Simulation summary

## α-cristobalite SiO2(101) surface with 4.9 single silanols/nm², etch step (*NH)(*O)2SiF + HCl(g) → (*NH)(*O)SiClF + *OH (HCl breaking the Si-O back bond; NH in place of one of the site's O neighbours), 1.63 nm² cell
RPBE//r²SCAN+rVV10 results
remark: not checked against measurements
pre-reaction adsorption energy (negative = favorable): -0.06 eV
product energy minus the sum of the isolated reactant energies: 1.22 eV
ΔE_rxn (separated reactants → product, best site found): 0.54 eV

## H-passivated Ge(100)-(2×1), each dimer atom bonded to one H, reaction Ge-H* + GaMe3 → Ge-Me* + GaHMe2 (ligand's swap with surface hydrogen), 1.28 nm² cell
rev-vdW-DF2//r²SCAN+rVV10 results
remark: not checked against measurements
adsorption energy prior to reaction, negative for binding: -0.45 eV
overall reaction energy, from separated reactants to separated products: 0.00 eV
E(adsorbed products) − E(separated reactants), before desorption: -0.39 eV
desorption energy of the gas-phase product: 0.39 eV

## H-Si(111) surface, reaction GeH3SiH3(g) + H* → GeH3* + SiH4(g) (exchange with a surface group; the molecule's Ge atom gives one of its own H atoms to the leaving group, and takes the surface's) at a surface Si atom, 1.15 nm² cell
RPBE//r²SCAN+rVV10 results
remark: not checked against measurements
adsorption energy prior to reaction (negative values indicate binding): 0.12 eV
energy of the separated products relative to the separated reactants: -0.05 eV
energy of reaction with all products still adsorbed, relative to the isolated reactants: 0.04 eV
E_des of the gas-phase product: -0.09 eV